DFT results

[r²SCAN] monoclinic HfO2 (space group P21/c), Si on Hf's site next to interstitial Cu, in its lowest form at each charge (remark: the supercell may bias an open shell's anisotropy; not checked against measurements): rate of change of the formation energy with equibiaxial tensile strain in (001), charge +2, Fermi level at the top of the valence band = 158 meV/%, strain coefficient of the formation energy for uniaxial stress along [100], tension positive, charge state q = +2, EF = VBM = 83 meV/%
[HSE06] ZrSiO4 (space group I4_1/amd), nitrogen substitutional on oxygen (NO), minimum-energy configuration at every charge state (remark: the supercell may bias an open shell's anisotropy; not checked against measurements): slope of the defect formation energy versus biaxial strain in the (001) plane (tensile positive) for charge state 0 = -42 meV/%, dE_f/dε for uniaxial stress ∥ [100] (ε > 0 in tension, q = 0, min. over orientations) = -43 meV/%, strain sensitivity of the defect formation energy under [100] uniaxial tensile stress, signed maximum over orientations (q = 0) = 4 meV/%
[r²SCAN] sapphire (Al2O3), copper interstitial (Cu_{i}), minimum-energy configuration at every charge state (remark: the supercell may bias an open shell's anisotropy; not checked against measurements): rate of change of the formation energy with equibiaxial tensile strain in (001), charge +3, Fermi level at the top of the valence band = 52 meV/%, strain coefficient of the formation energy for uniaxial stress along [100], tension positive, charge state q = +3, EF = VBM = 18 meV/%
[HSE06] α-quartz SiO2 (space group P3_221), zinc substitutional on silicon (ZnSi), minimum-energy configuration at every charge state (remark: the supercell may bias an open shell's anisotropy; not checked against measurements): rate of change of the formation energy with equibiaxial tensile strain in (001), charge -1, Fermi level at the top of the valence band = -53 meV/%, minimum ∂E_form/∂ε over orientations, uniaxial tension along [100] with lateral relaxation, charge state -1, Fermi level at Ev = -35 meV/%, formation energy change per unit tensile strain under [100] uniaxial stress, highest value over orientations, q = -1, EF at the valence band maximum = -6 meV/%
[HSEsol] InGaZnO4 (space group P2/m), Li on Zn's site next to Sn on Ga's site, with its cations ordered, in its lowest form at each charge (remark: the supercell may bias an open shell's anisotropy; not checked against measurements): rate of change of the formation energy with equibiaxial tensile strain in (001), charge +1, Fermi level at the top of the valence band = -25 meV/%, strain coefficient of the formation energy for uniaxial stress along [100], tension positive, charge state q = +1, EF = VBM = -13 meV/%
[r²SCAN] hexagonal La2O3, nitrogen–nitrogen complex (NO–NO), minimum-energy configuration at every charge state (remark: the supercell may bias an open shell's anisotropy; not checked against measurements): rate of change of the formation energy with equibiaxial tensile strain in (001), charge +2, Fermi level at the top of the valence band = -51 meV/%, minimum ∂E_form/∂ε over orientations, uniaxial tension along [100] with lateral relaxation, charge state +2, Fermi level at Ev = -27 meV/%, formation energy change per unit tensile strain under [100] uniaxial stress, highest value over orientations, q = +2, EF at the valence band maximum = 0 meV/%
[HSEsol] Si2N2O (space group Cmc2_1), zinc substitutional on silicon (ZnSi), minimum-energy configuration at every charge state (remark: the supercell may bias an open shell's anisotropy; not checked against measurements): rate of change of the formation energy with equibiaxial tensile strain in (001), charge -1, Fermi level at the top of the valence band = -160 meV/%, strain coefficient of the formation energy for uniaxial stress along [100], tension positive, charge state q = -1, EF = VBM = -102 meV/%
[DD-r2SCAN] bixbyite In2O3 (space group Ia-3), interstitial N, in its lowest form at each charge (remark: the supercell may bias an open shell's anisotropy; not checked against measurements): biaxial strain coefficient of the defect formation energy ((001) plane, tensile positive), lowest value over all orientations, charge state +1, Fermi energy at the valence-band edge = -136 meV/%, biaxial strain coefficient of the defect formation energy ((001) plane, tensile positive), highest value over all orientations, charge state +1, Fermi energy at the valence-band edge = -92 meV/%, minimum ∂E_form/∂ε over orientations, uniaxial tension along [110] with lateral relaxation, charge state +1, Fermi level at Ev = -91 meV/%, formation energy change per unit tensile strain under [110] uniaxial stress, highest value over orientations, q = +1, EF at the valence band maximum = -3 meV/%
[DD-r2SCAN] beta-Ga2O3 (space group C2/m), vacancy–hydrogen complex (Va_{Ga}–H_{i}), minimum-energy configuration at every charge state (remark: the supercell may bias an open shell's anisotropy; not checked against measurements): rate of change of the formation energy with equibiaxial tensile strain in (001), charge -1, Fermi level at the top of the valence band = 150 meV/%, strain coefficient of the formation energy for uniaxial stress along [100], tension positive, charge state q = -1, EF = VBM = 1 meV/%
[DD-r2SCAN] β-Si3N4 (space group P6_3/m), titanium substitutional on silicon (TiSi), minimum-energy configuration at every charge state (remark: the supercell may bias an open shell's anisotropy; not checked against measurements): rate of change of the formation energy with equibiaxial tensile strain in (001), charge -1, Fermi level at the top of the valence band = -184 meV/%, minimum ∂E_form/∂ε over orientations, uniaxial tension along [100] with lateral relaxation, charge state -1, Fermi level at Ev = -98 meV/%, formation energy change per unit tensile strain under [100] uniaxial stress, highest value over orientations, q = -1, EF at the valence band maximum = -28 meV/%
[r²SCAN] rhombohedral perovskite AlLaO3, oxygen divacancy (VO–VO), minimum-energy configuration at every charge state (remark: rough, as the host's stress is far from linear; the supercell may bias an open shell's anisotropy; not checked against measurements): rate of change of the formation energy with equibiaxial tensile strain in (001), charge +1, Fermi level at the top of the valence band = 22 meV/%, minimum ∂E_form/∂ε over orientations, uniaxial tension along [100] with lateral relaxation, charge state +1, Fermi level at Ev = 1 meV/%, formation energy change per unit tensile strain under [100] uniaxial stress, highest value over orientations, q = +1, EF at the valence band maximum = 8 meV/%
[DD-r2SCAN] rutile SnO2, nitrogen–nitrogen complex (NO–NO), minimum-energy configuration at every charge state (remark: the supercell may bias an open shell's anisotropy; not checked against measurements): rate of change of the formation energy with equibiaxial tensile strain in (001), charge +2, Fermi level at the top of the valence band = -9 meV/%, minimum ∂E_form/∂ε over orientations, uniaxial tension along [100] with lateral relaxation, charge state +2, Fermi level at Ev = -48 meV/%, formation energy change per unit tensile strain under [100] uniaxial stress, highest value over orientations, q = +2, EF at the valence band maximum = 44 meV/%
[r²SCAN] quartz-type GeO2, fluorine–vacancy complex (FO–VGe), minimum-energy configuration at every charge state (remark: the supercell may bias an open shell's anisotropy; not checked against measurements): slope of the defect formation energy versus biaxial strain in the (001) plane (tensile positive) for charge state 0 = 75 meV/%, dE_f/dε for uniaxial stress ∥ [100] (ε > 0 in tension, q = 0, min. over orientations) = -23 meV/%, strain sensitivity of the defect formation energy under [100] uniaxial tensile stress, signed maximum over orientations (q = 0) = 108 meV/%
[r²SCAN] monoclinic ZrO2, nickel substitutional on zirconium (NiZr), minimum-energy configuration at every charge state (remark: the supercell may bias an open shell's anisotropy; not checked against measurements): rate of change of the formation energy with equibiaxial tensile strain in (001), charge -1, Fermi level at the top of the valence band = 73 meV/%, strain coefficient of the formation energy for uniaxial stress along [100], tension positive, charge state q = -1, EF = VBM = -28 meV/%
[HSE06] periclase (MgO), osmium substitutional on magnesium (OsMg), minimum-energy configuration at every charge state (remark: the supercell may bias an open shell's anisotropy; not checked against measurements): biaxial strain coefficient of the defect formation energy ((001) plane, tensile positive), lowest value over all orientations, charge state +1, Fermi energy at the valence-band edge = -40 meV/%, biaxial strain coefficient of the defect formation energy ((001) plane, tensile positive), highest value over all orientations, charge state +1, Fermi energy at the valence-band edge = -18 meV/%, minimum ∂E_form/∂ε over orientations, uniaxial tension along [110] with lateral relaxation, charge state +1, Fermi level at Ev = -19 meV/%, formation energy change per unit tensile strain under [110] uniaxial stress, highest value over orientations, q = +1, EF at the valence band maximum = -8 meV/%